Sr$_{2}$CdN$_{2}$ (I4/mmm), temperature: 300, bands: hse06, carriers: holes, doping: 19 | phonons at Γ and the response to a field (r2SCAN+rVV10) | static dielectric constant ε$_{s}$ (AMSET input): 15.6 | polar phonon effective energy ħω_eff: 43 meV